{"formula": "Co4PtNi3", "sg": "Pmma", "case": "neutral Pt-on-Co antisite (site 1 of 2), 32-atom cell, from the pure elements", "xc": "MACE-MPA-0 (machine-learned potential)", "E_form [eV]": 0.07}
{"formula": "In2AlPSb2", "sg": "I-4m2, tetragonal", "case": "(100) facet, 4.4 Å thick film", "xc": "r2SCAN meta-GGA", "electron affinity (EA) [eV]": 3.89}
{"formula": "Pd7Ag6", "sg": "R-3m, rhombohedral", "xc": "DFT (PBEsol)", "bulk modulus [GPa]": 147}
{"formula": "RbLiZnS2", "sg": "I-4m2, tetragonal", "xc": "HSE06 hybrid DFT", "electron effective mass m* [mₑ]": 0.26}
{"formula": "Ca3RhCu", "sg": "P2_1/m, monoclinic", "xc": "PET-OMat-S (machine-learned potential)", "E_f [eV per atom]": -0.25}
{"formula": "Y5SnS4", "sg": "I4/m, tetragonal", "case": "Br replacing S (Br(S)), 1 of 12 replaced", "xc": "HSE06 hybrid DFT", "substitution energy [eV]": 1.99}
{"formula": "orthorhombic lanthanum titanium trioxide", "case": "Ni replacing Ti (Ni(Ti)), 1 of 8 replaced", "xc": "HSE06 hybrid DFT", "remark": "doubtful: the cell isn't fully relaxed", "D(E) averaged from about 0.4 eV below to about 0.4 eV above EF [states/eV per atom]": 0.003, "net spin magnetization integrated over the cell [μ_B]": 2, "maximum site-projected spin moment [μ_B]": 1.740}
{"formula": "Al5B2N7", "sg": "R3m, rhombohedral", "case": "C replacing N (C(N)) (site 5 of 7), 3.57% C doping", "xc": "r2SCAN meta-GGA", "net spin magnetization integrated over the cell [μ_B]": 1, "maximum site-projected spin moment [μ_B]": 0.263}
{"formula": "NiCuAl2", "sg": "Fm-3m, cubic", "case": "Au replacing Cu (Au(Cu)), 1 of 8 replaced", "xc": "SG4", "substitution energy [eV]": 0.17}
{"formula": "Zr3NiCu2Al3", "sg": "P-62m, hexagonal", "case": "(10-10) facet, 16.9 Å thick film", "xc": "DFT-LDA", "D(E) averaged from about 0.2 eV below to about 0.2 eV above EF [states/eV per atom]": 0.684}
{"formula": "ordered In0.125Ga0.875P", "sg": "R3m, rhombohedral", "xc": "sX-LDA", "calculated width of the largest electronic gap close to EF [eV]": 1.567, "calculated occupied-unoccupied gap [eV]": 1.567}
{"formula": "Nb5Ni", "case": "(010) film, about 13 Å thick ({110} on the underlying cubic axes)", "xc": "MGGAC", "D(E) averaged from about 0.2 eV below to about 0.2 eV above EF [states/eV per atom]": 1.161}
{"formula": "γ-trititanium pentoxide", "sg": "C2/c, monoclinic", "case": "Hf replacing Ti (Hf(Ti)) (site 2 of 2), 1 of 12 replaced", "xc": "HSE06 hybrid DFT", "D(E) averaged from about 0.4 eV below to about 0.4 eV above EF [states/eV per atom]": 0.204}
{"formula": "La6GaSb2", "sg": "P-62m, hexagonal", "xc": "HSE06 hybrid DFT", "remark": "doubtful: it includes the strain energy of another functional's geometry", "E_f [eV per atom]": -0.85}
{"formula": "Hf2ZrTiSe8", "sg": "P2/m", "case": "V substituting for Hf, 1 in 6", "xc": "HSE06+D3(BJ)", "remark": "doubtful: the moment doesn't fit the electron count, so bands are partly filled on this k-mesh", "calculated width of the largest electronic gap close to EF [eV]": 0.554, "calculated occupied-unoccupied gap [eV]": 0.000, "net spin magnetization integrated over the cell [μ_B]": 2, "maximum site-projected spin moment [μ_B]": 1.872}
{"formula": "ordered Sn0.4Ge0.6S0.4Se0.6", "sg": "Cm, monoclinic", "xc": "MACE-MPA-0 (machine-learned potential)", "bulk modulus [GPa]": 33}